Simulation summary

Within PBE, SnNbBa2O6 in #123 (with the lattice vectors of Pb2NbSnO6) is found to have an avg. NN distance rNN of 2.210 angstrom and an average nearest-neighbor distance at the 12-coordinate Ba site of 2.924 angstrom.

Within PBE, SnSi2O6 in #21 is found to have a CBM effective mass of 0.65 m0.

AlGa2PAs2 in #119 was studied in PBEsol, where its formation energy from the elements equals -0.37 eV atom⁻¹.

VNb2TaO10 in #6 was studied in PBE (remark: doubtful), where its CBM effective mass equals 1.36 m0.

Within PBEsol, Ga2NP in P3m1 is found to have an average volume per atom of 15.5 Å3/atom.

Sc2GaN3 in #156 was studied in GW (G0W0@PBE), where its theoretical Eg^dir equals 3.208 eV.

Within rev-vdW-DF2, NbZr3C4 in #221 is found to have an average volume per atom of 12.4 Å3/atom.

C1b PtMnSb was studied in r2SCAN, where its lowest zone-center optical phonon frequency (negative if imaginary) equals 162.4 1/cm.

MoSnTe4 in #164 was studied in rev-vdW-DF2, where its ρ_calc equals 7.100 g/cm³, its avg. NN distance rNN equals 2.873 angstrom, its lattice parameter a equals 3.802 angstrom, its lattice constant c equals 13.54 angstrom and its average nearest-neighbor distance at the 3-coordinate Te site equals 2.873 angstrom.

TaMnC2 in #38 (with the lattice vectors of MnVC2) was studied in PBE, where its magnetic moment equals 0.13 Bohr magnetons per atom.

Ti2PN in P4/mmm was studied in LDA, where its electronic density of states near the Fermi level (within about 0.2 eV) equals 0.576 states/eV per atom and its average electron speed at the Fermi level equals 5.167 10⁵ m/s.

Within BLYP, FeGaAg2Te4 in #82 (with the lattice vectors of Ag2GaAlTe4) is found to have a magnetic moment of 0.47 Bohr magnetons per atom.

Within PET-OMat-S (machine-learned potential), Hg5S3Te2 in #160 is found to have a lowest zone-center optical phonon frequency (negative if imaginary) of 15.17 1/cm.

Within PET-OMat-S (machine-learned potential), PdAu3 in I4/mmm (+1.5% uniaxial strain along [001]) is found to have an average volume per atom of 17.2 Å3/atom.

NbBiTe5 in #6 was studied in PBE, where its theoretical electronic band gap equals 0.55 eV.

Within MACE-MPA-0 (machine-learned potential), La2ZnO4 in #139 is found to have a formation energy from the elements of -2.90 eV atom⁻¹.